First-principles data

With HISS, we obtain for tetragonal MgInBr2Cl [P4/mmm] (remark: doubtful: it includes the strain energy of another functional's geometry) an energy of mixing ΔE_mix (reference states: MgInCl3 and MgInBr3, both in space group Pm-3m) of -4.732 meV atom⁻¹.